formula & case & theory & remark & result \\
\hline
O vacancy in the interface region of SiO$_2$ on Si(001), model 2 & interface 1, depth 2.5 Å into a-SiO$_2$, 2 silicon neighbors & TASK & one site in one model; one charge is only metastable; the same calculation in HSE06 missed its lab check & E$_t$ − E$_v$ (+2/+1), Si -0.75 eV; E$_t$ − E$_v$ (+2/0), Si -1.75 eV; E$_t$ − E$_v$ (+1/0), Si -2.75 eV \\
H interstitial near the interfaces of a ZrO$_2$/SiO$_2$/Si(001) gate stack & 1.0 Å into the Si from interface 1, the upper (001) face of Si against SiO2, bonded to 2 Si at charge +1, bonded to 1 Zr at charge -1 & r2SCAN meta-GGA & one site in one model; one charge is only metastable; its depth differs with its charge; the same calculation in HSE06 missed its lab check & E$_t$ − E$_v$ (+1/-1), Si -0.12 eV \\
nitrogen vacancy near the Si$_3$N$_4$/Si(001) interface & interface 1, depth 0.3 Å into a-Si$_3$N$_4$, 3 silicon neighbors & HISS & one site in one model; a nearby site is lower; a lower state of another sort isn't counted; the carrier is trapped on other atoms nearby; the defect moves or rebonds away from this site; not converged with the cell's size; the same calculation in HSE06 missed its lab check & E$_t$ − E$_v$ (+1/0), Si 0.10 eV \\
H interstitial near the interfaces of a Hf$_{0.5}$Zr$_{0.5}$O$_2$/SiO$_2$/Si(001) gate stack & 0.3 Å into the amorphous SiO2 from interface 4, the lower (001) face of Si against SiO2, bonded to 1 O at charge +1, bonded to 1 Si at charge -1 & HISS & one site in one model; its depth differs with its charge; the same calculation in HSE06 missed its lab check & E$_t$ − E$_v$ (+1/-1), Si 0.70 eV \\
near-interface Si vacancy in HfO$_2$/Si(001) & in Si, d = 1.7 Å from interface 1 (top Si(001) face/HfO$_2$), site CN = 4 (Si) & HSE06 hybrid DFT & one site in one model; includes a wider rearrangement of the stack; not converged with the cell's size; this method missed its lab check & E$_t$ − E$_v$ (+2/+1), Si 0.06 eV; (+2/+1) charge transition level below the CBM of Si 1.07 eV; (+2/+1) charge transition level above the a-HfO$_2$ VBM 2.25 eV; energy from the +2/+1 transition level up to the amorphous HfO$_2$ CBM 3.31 eV; E$_t$ − E$_v$ (+1/-1), Si 0.99 eV; (+1/-1) charge transition level below the CBM of Si 0.13 eV \\
oxygen vacancy near the Si$_4$O$_5$N$_2$/Si(001) interface & interface 1, depth 4.3 Å into a-Si$_4$O$_5$N$_2$, 2 silicon neighbors & r2SCAN meta-GGA & one site in one model; one charge is only metastable; the same calculation in HSE06 missed its lab check & E$_t$ − E$_v$ (+2/+1), Si -0.47 eV; E$_t$ − E$_v$ (+2/0), Si -1.45 eV; E$_t$ − E$_v$ (+1/0), Si -2.43 eV \\
O vacancy near the interface of HfO$_2$/SiO$_2$ on the Si(001) substrate & in SiO$_2$ (amorphous), 2.2 Å away from its boundary with the upper (001) side of the Si slab, interface no. 1, site with 2-fold silicon coordination & HSE06 hybrid DFT & one site in one model; one charge is only metastable; not converged with the cell's size; this method missed its lab check & E$_t$ − E$_v$ (+2/+1), Si -0.88 eV; (+2/+1) charge transition level below the CBM of Si 2.01 eV; (+2/+1) charge transition level above the a-SiO$_2$ VBM 2.92 eV; energy from the +2/+1 transition level up to the amorphous SiO$_2$ CBM 4.56 eV; (+2/+1) charge transition level above the a-HfO$_2$ VBM 2.31 eV; energy from the +2/+1 transition level up to the amorphous HfO$_2$ CBM 3.24 eV \\